First-principles data

With PBE+D3(BJ), we obtain for a neutral S vacancy (next to 3 Mo) in WMoS2Se2 in P3m1 (24-atom cell) a mean outward relaxation of the nearest neighbours around the defect of -0.027 Å and a largest host-atom relaxation distance of 0.035 Å.
With GGA-PBEsol, we obtain for a neutral S vacancy in galena (PbS) in Fm-3m (54-atom cell) a mean outward relaxation of the nearest neighbours around the defect of -0.065 Å and a largest host-atom relaxation distance of 0.065 Å.